According to PBEsol on rescaled r2SCAN geometries, the bound Ar–vacancy pair, with the vacancy on the Ni site, in dinickel silicide in #62 (lowest in energy of the symmetry-distinct Ni sites) (remark: not checked against measurements; the whole cell distorts with the interstitial, so it may depend much on the cell's size; the small cell strains the interstitial, raising its energy; includes the vacancy's move to another kind of site) has a common logarithm of the vacancy content per matrix atom that puts half of the Ar in Ar–vacancy complexes at 100 °C of -46.1, a common logarithm of the vacancy content per matrix atom that puts half of the Ar in Ar–vacancy complexes at 400 °C of -25.6 and a common logarithm of the vacancy content per matrix atom that puts half of the Ar in Ar–vacancy complexes at 800 °C of -16.1. According to HSE06 on r2SCAN geometries, an H atom (neighbours Ga at 1.52 Å (which has 4 O); nearest O at 2.39 and 2.53 Å) at an O vacancy with one H 2.5 Å away (charge -1; as H on metal; the missing O was bonded to 3 Ga; the metals nearest to the vacant site are Ga at 1.1 Å, Ga at 1.6 Å, Ga at 2.5 Å, Ga at 3.1 Å and Ga at 3.4 Å) in am-Ga2O3 (remark: such values missed their lab check, which had only other elements; a learned potential made the glass; metals trap two of the electrons) has a quadrupolar coupling C_Q(²H) of 0.084 MHz and an asymmetry parameter of the nuclear quadrupole interaction of 0.04. According to rev-vdW-DF2, the band of the rock of CH3 bonded to C (mixed with the C-C stretch of CH bonded to two C and Pt; the lower in wavenumber of 2 such; one mode per cell) at the reacting site after the step Pt(MeCp)Me3 → Pt(MeCp)Me2* + Me* on Ru(0001), with a quarter layer of O in hcp hollows (2×2) (1.0 nm² cell) (remark: such values missed their lab check in r2SCAN+rVV10; the product may have lower forms) has a harmonic wavenumber of 955 cm⁻¹. According to r2SCAN, Be-Hf co-doped h-BN-like GaN (4.17% Be, 4.17% Hf of cation sites), constrained to be planar (stress-free, Ga44Be2Hf2N48 SQS supercell, one configuration) (remark: not checked against measurements) has an energy difference from the wurtzite phase, E − E_wurtzite of 436.1 meV per formula unit. According to rev-vdW-DF2, the splitting of surface-bound SiH2N(C(CH3)(NCH3))(CH3) into surface-bound SiHN(C(CH3)(NCH3))(CH3) and one hydrogen adatom on the CoSi2(110) face terminated by both cobalt and silicon (remark: not checked against measurements) has an energy of reaction with all species adsorbed separately of 0.07 eV. At the r2SCAN with semicore states level, an In atom (bonded to 5 O at 2.09 to 2.24 Å) in amorphous mixed oxide of indium, gallium and zinc in the atomic proportions 2:3:1 (no defects, quench #8) (remark: such values missed their lab check, which had only other elements; a learned potential made the glass) shows a C_Q(¹¹⁵In) of 196 MHz. At the r2SCAN level, Al on Hf's site next to Ba on Hf's site in monoclinic HfO2 in P21/c (in its lowest form at each charge) (remark: not checked against measurements) shows a charge-state -3 relaxation volume, Fermi level pinned to the valence band edge of 17.9 Å3, a trace of the relaxation volume tensor for q = -3, E_F at the CBM of 15.3 Å3, a sensitivity of the defect formation energy to biaxial tensile strain in the (001) plane, charge state -3, electron chemical potential at the VBM of -285 meV/% and a ∂E_form/∂ε for [100] uniaxial loading with free lateral relaxation, tensile strain positive, charge -3, Fermi energy at the VBM of -226 meV/%. At the r2SCAN+rVV10 level, a slab model of the orthorhombic Pca21 HfO2 (100) surface (free-standing, 6 cation layers) (In-doped in the second cation plane, 2 Hf replaced and 1 O removed per 1×2 cell of 51 Å², no adsorbates, polar axis c) (remark: not checked against measurements) shows an incorporation energy per In dopant from C-type In2O3, with monoclinic HfO2 as by-product of 0.720 eV per In and a change in vacuum-level offset upon doping (face nearer the dopants minus far face) of -0.38 eV. At the r2SCAN+rVV10 level, O-doped wurtzite AlN with O on 6.25% of anion sites and charge-compensating vacancies on 2.08% of cation sites ((0001) film at +3% biaxial strain, Al47N45O3 cell, lowest unconstrained path found for polarization reversal in 48 formula units) shows a transition-state cell volume normalised by the number of cation sites of 21.71 Å3, a (c/a)_TS of 1.534 and a calculated electronic band gap (at the transition state) of 3.84 eV. According to HSE06 (partly with r2SCAN force constants) + T-matrix and Boltzmann transport, a S dopant on a C site (SC) in 3C-carborundum (q = +1, 1 unpaired spin, defect density 1e20 cm⁻³, without phonon-carrier scattering) (remark: the same calculation in r2SCAN missed its lab check on dopants that give free carriers; leaves out scattering by the defect's spin or reorientation) has an average defect scattering rate of 2 THz phonons from mass contrast alone of 0.035 ns⁻¹, an average defect scattering rate of 3 THz phonons from mass contrast alone of 0.19 ns⁻¹, an average defect scattering rate of 4 THz phonons from mass contrast alone of 0.72 ns⁻¹, an average defect scattering rate of 6 THz phonons from mass contrast alone of 5.8 ns⁻¹, an average defect scattering rate of 8 THz phonons from mass contrast alone of 30 ns⁻¹ and an average defect scattering rate of 12 THz phonons from mass contrast alone of 17 ns⁻¹. At the r2SCAN-D4/SMD//B3LYP-D4 level, Si–Si bond cleavage in the silicon cluster model SiH2F-SiH3 by HF and H3O⁺ in aqueous solution (with 3 extra water molecules treated explicitly, 1 mol L⁻¹ preassembled etchant, via an associative pathway) (remark: this method missed its lab check; the change with temperature is unreliable) shows a log10 of the pseudo-first-order Eyring rate constant per bond in s⁻¹ at 80 °C and 1 mol/L preassociated etchant of -5.6. At the r2SCAN level, a Ge dangling bond (backed by three Ge) with added Cl near the interface of GeO2 on Ge(001) (1.5 Å into the Ge from interface 2) (remark: one site in one model; shallow levels aren't counted; a lower structure may be missing) shows a stable defect charge state q from VBM to CBM of Ge of 0.00 e. At the optB88-vdW//rev-vdW-DF2 level, the reaction Mo(PF3)6(g) + 2/3 O3(g) → Mo(s) + 2 POF3(g) + 4 PF3(g) (remark: this method missed its lab check, putting depositions too far uphill) shows a ZPE-uncorrected reaction energy (electronic energies only) of -3.28 eV, a free energy change of the reaction at 200 °C, 1 bar of each gas of -6.94 eV, a free energy change of the reaction at 300 °C, 1 bar of each gas of -7.64 eV and a free energy change of the reaction at 400 °C, 1 bar of each gas of -8.32 eV. At the r2SCAN ΔSCF on HSE06 geometries level, an added Cl atom (bonded to 1 Ge at 2.22 Å and 1 Hf at 3.03 Å with an angle of 125°; 1.2 Å into the amorphous HfO2 from the interface) at a Ge dangling bond (backed by three Ge) with added Cl (charge 0; 0.2 Å into the amorphous HfO2 from the interface) in a stack of HfO2/Ge(001) (remark: atoms' shifts narrowly missed their lab check; one small model of the interface; includes a wider rearrangement of the stack) shows a Cl 2p3/2 BE (vs. Ge VBM, calibrated to one measured peak) of 198.89 eV. According to r2SCAN, an In atom (bonded to 6 O; 2.90 Å from the defect) at an O vacancy with one H 2.4 Å away (charge -1; as H on metal; the missing O was bonded to 1 In and 2 Ga; the metals nearest to the vacant site are Ga at 1.3 Å, In at 1.9 Å, Ga at 2.2 Å, Ga at 3.6 Å and In at 3.6 Å) in a-In-Ga-O (cation ratio In:Ga = 1:1) (remark: such values missed their lab check, which had only other elements; a learned potential made the glass; metals trap two of the electrons, and in HSE06 such forms are almost never as stable as charge +1) has a C_Q(¹¹⁵In) of 192 MHz and an asymmetry parameter of the nuclear quadrupole interaction of 0.69. At the r2SCAN level, a free-standing [100] NW (diameter 0.83 nm) of zirconium disilicide in #63 (12 atoms per unit cell, composition Zr4Si8, T = 300 K, transport along the wire axis) (remark: not checked against measurements; partly reconstructed from the ideal cut) shows a G_ball of 2.00 G₀, a Sharvin conductance per unit cross section G_Sh/A of 0.285 ×10¹⁵ S/m², a ballistic conductance per area normalized to the bulk value of 0.860 and a conductivity ratio σ/σ_bulk assuming equal, constant relaxation times of 0.486. At the rev-vdW-DF2 level, HI/Si-terminated NbSi2(10-12) with an F precoverage of 7.8 nm⁻² (in-plane cell area 1.53 nm²) (remark: this method missed its lab check on clean surfaces; the surface itself rearranges; the layer rearranges into a lower form than its reference) shows an adsorption energy (negative values indicate binding) of -0.54 eV and a shift in adsorption energy vs. the clean surface (positive if weaker) of -0.16 eV. At the transition-state theory on rev-vdW-DF2//r2SCAN+rVV10 level, the reaction O-GaEt2* + H2O → O-GaEt(OH)* + C2H6 (co-reactant's ligand exchange; following O-H* + GaEt3 → O-GaEt2* + C2H6; the grafted Ga is bonded to one O and one OH of the surface) on hydroxylated α-Al2O3(0001), with 15.3 bridging OH per nm² (in-plane supercell area of 1.37 nm²) (remark: r2SCAN+rVV10 missed its lab check on barriers) shows a log10 of the reaction rate per free site (s⁻¹) from the gas phase at 1 Torr and 100 °C of -2.7, a log10 of the reaction rate per free site (s⁻¹) from the gas phase at 1 Torr and 200 °C of -1.5, a log10 of the reaction rate per free site (s⁻¹) from the gas phase at 1 Torr and 300 °C of -0.8, a log10 of the reaction rate per free site (s⁻¹) from the gas phase at 1 Torr and 400 °C of -0.3, a common logarithm of the rate coefficient in s⁻¹ for reaction from the adsorbed state at T = 100 °C of 0.4 and a common logarithm of the rate coefficient in s⁻¹ for reaction from the adsorbed state at T = 200 °C of 3.2. At the ωB97X-D3(BJ) level, the transition state of the gas-phase oxidative addition Rh(CH2CHCH2)(CO) + N2H4 → Rh(CH2CHCH2)(NH2)2(CO) (singlet path) (remark: spin-contaminated) shows an imaginary-mode wavenumber (magnitude) of 871 cm⁻¹, a net charge of the first reactant fragment from Hirshfeld population analysis of 0.02 e and a magnitude of the net spin population on the first reactant's atoms of 0.40. At the r2SCAN+rVV10 with PBEsol's Born charges and ε∞ level, perovskite SrTiO3 with 2 Nd for Sr and 2 Al for Ti in 8 formula units (one quasi-random cell, stress-free, space group Cm, pseudocubic axes a ≤ b ≤ c, single domain at 0 K and fixed strain) (remark: this method missed its lab check; a very soft mode makes the permittivity uncertain along one axis; functionals disagree on whether it's polar; the cell is polar, so this may be a frozen ferroelectric's response; omits the quantum motion that keeps real SrTiO3 non-polar) shows an average static dielectric constant of 184, a zero-frequency relative permittivity along a of 325, a static ε_r along b of 114 and a static dielectric constant along c of 114. At the ωB97X-D3(BJ) level, the gas-phase insertion Ti(CH3)2Cp2 + SiF2 → Ti(SiF2CH3)(CH3)Cp2 shows an entropy of activation at 298 K and 1 bar (singlet pathway, from separated reactants) of -185.9 J/(mol K) and a change in zero-point energy on going from the free reactants to the singlet transition state of 8.9 kJ mol⁻¹. According to harmonic free energies on rev-vdW-DF2, NH3 adlayer on Al-terminated NiAl(100) (in-plane cell area 1.0 nm²) (remark: not checked against measurements; rough, and ignores reactions) has a θ_eq at 200 °C and 10 Pa NH3 of 3.0 per nm², a θ_eq at 300 °C and 10 Pa NH3 of 0.0 per nm² and a θ_eq at 400 °C and 10 Pa NH3 of 0.0 per nm². According to LAK on r2SCAN geometries, Fd-3m diamond containing 1.4×10²¹ cm⁻³ of substitutional Bi (0.781% of all C sites) (periodically doped with neutral impurities, r2SCAN cell parameters from before doping, excluding SOC) (remark: not checked against measurements; its carriers are neither clearly free nor bound) has a mag. moment/dopant of 0.30 μ_B, an on-site magnetic moment of bismuth of 0.06 μ_B and a spin magnetic moment on the atoms coordinating Bi of 0.10 μ_B. According to r2SCAN+rVV10, the ligand transfer F* + AlCl(CH3)2 → CH3* + AlFCl(CH3), which hands CH3 to a top In atom (originally bonded to 6 F; already with 1 CH3 in place of as many F) on InF3(01-12) (1.17 nm² cell) (remark: this method missed its lab check on barriers; a higher saddle may lie on the way; a lower path may exist; other bonds change too; the barrier may be largely the molecule's release from another site) has a barrier for the reverse step, starting from the adsorbed products of 2.05 eV and an overall barrier including desorption (largest rise from any state to a later one) of 2.40 eV. At the level of a mean-field microkinetic model on RPBE//rev-vdW-DF2 (worse than guessing on published processes), the thermal ALD cycle CoH(PF3)4 / purge / (CH3)2NNH2 / purge for Co on Co(0001) (doses: 10 Pa for 2 s then 100 Pa for 10 s, with 5 s purges) (remark: this model missed its lab check; saturation is unsure, as dense layers rebuild the surface; no growth of Co; that may be false, as this functional puts deposition too far uphill) shows a net areal density of Co atoms added per cycle at 100 °C of 0.00 atoms/nm², a net areal density of Co atoms added per cycle at 200 °C of 0.00 atoms/nm², a net areal density of Co atoms added per cycle at 300 °C of 0.00 atoms/nm² and a net areal density of Co atoms added per cycle at 400 °C of 0.00 atoms/nm². At the LAK on r2SCAN geometries level, a Ga atom (bonded to 4 O at 1.82 to 1.88 Å) (the higher in coupling of 2 such) in a-Ga-Zn-O (cation ratio Ga:Zn = 2:1) (no defects, quench #8) (remark: such values missed their lab check; a learned potential made the glass; the sign means little, as η is near 1) shows a ⁷¹Ga QCC (C_Q) of -13.5 MHz. According to r2SCAN on HSE06 geometries, a complex of a Hf dopant on an In site and a Li dopant on a Zn site (HfIn–LiZn) in indium gallium zinc oxide in #10 (Ga and Zn ordered in rows, charge +1, spin 1/2, on the In site with 6 O at a mean 2.19 Å, about C1 symmetry, nucleus: Ga with 5 O at 1.86 to 2.11 Å, 1.97 Å from the atom with the most spin, the higher in isotropic coupling's size of 2 such) (remark: the isotropic part lacks core polarization; in a test radical the isotropic part was over 25% off the all-electron value) has a gallium-69 contact hyperfine constant of -61.2 MHz and an axial hyperfine coupling constant b of ⁶⁹Ga (with A∥ = a + 2b) of -1.18 MHz. According to r2SCAN+rVV10, the band of the C-C stretch of CH bonded to two C (mixed with the bend of CH bonded to two C; the highest in wavenumber of 3 such; one mode per cell) at the reacting site after the step Si-H* + CoCp2 → Si-C5H5* + CoH(C5H5) on H/Si(100)-(2×1) at 1 ML coverage (one H on each dimerized Si) (in-plane cell area of 1.2 nm²) (remark: not checked against measurements; the product may have lower forms) has an IR intensity per cell from the dynamic dipole normal to the surface of 0.1 km/mol. According to DD-RSH-CAM, Pd on Mg's site in MgZnSe2 in P-4m2 (an ordered alloy) has a maximum stable charge state, q_max of 1 e and a lowest stable charge state q of -1 e. According to HSE06 on r2SCAN geometries, an O atom (bonded to 3 In; 3.67 Å from the defect) at interstitial H (charge -1; as H on metal; nearest metals Zn at 1.6 Å, In at 2.4 Å, Ga at 2.9 Å, In at 3.0 Å and In at 3.0 Å) in amorphous mixed oxide of indium, gallium and zinc in the atomic proportions 4:1:1 (remark: such values missed their lab check; a learned potential made the glass; usually not the lowest form at this charge) has a ¹⁷O quadrupole coupling constant (C_Q) of 5.16 MHz. At the HSE06 level, a complex of a substitutional B dopant and a substitutional Be dopant (BC–BeC) in carbon in #227 (charge 0, spin 1/2, about Cs symmetry, nucleus: C with 4 C at 1.52 to 1.56 Å, 1.52 Å from the atom with the most spin) (remark: probably depends on the cell's size) shows a principal ¹³C hyperfine coupling constant of smallest magnitude of 0.70 MHz, a principal ¹³C hyperfine coupling constant of intermediate magnitude of -6.97 MHz, a largest-magnitude principal value of the ¹³C hyperfine tensor of -7.76 MHz and a core polarisation term of the ¹³C isotropic HFCC of -1.67 MHz. At the r2SCAN+rVV10 on rev-vdW-DF2 geometries level, an ordered monolayer of the carboxylic acid C7H5F9O2 (R-COOH → RCOO* + H*, R = 1H,1H,2H,2H-perfluorohexyl, H* on a surface anion) on uncovered (110) surface of TiO2 with the rutile structure (remark: not checked against measurements; sensitive to the slab's thickness; a small difference, which magnifies errors; at one density or more, protons moved, so the layer isn't quite the equation's product) shows a differential reaction energy per molecule from 2.61 to 3.49 molecules/nm² (negative = favorable) of -1.2 eV.